MoSi₂ (molybdenum disilicide) (space group I4/mmm), antimony hopping between interstitial positions; r²SCAN; Sb magnetic moment in the lowest-energy configuration: 0 Bohr magnetons; relaxation volume in the lowest-energy state: 28.6 Å3; shortest Sb-Mo distance in the lowest-energy state: 2.69 Å; shortest Sb-Si distance in the lowest-energy state: 2.74 Å
CuAl2 (space group I4/mcm), Sb migration by the vacancy mechanism, on Al's site, paired with a vacancy of Al; r²SCAN; Sb magnetic moment at the saddle point: 0 Bohr magnetons; relaxation volume at the saddle point: 9.9 Å3; minimum Sb-Cu distance at the transition state: 2.63 Å; minimum Sb-Al distance at the transition state: 2.75 Å